Calculated properties

formula & functional & shortest nearest-neighbour distance across the interface [angstrom] & interface dipole potential [eV] \\
\hline
AuZn (111) (Pm-3m) deposited on ZrCl2 (0001) (R3m) & r²SCAN+rVV10 & 3.31 & 0.37 \\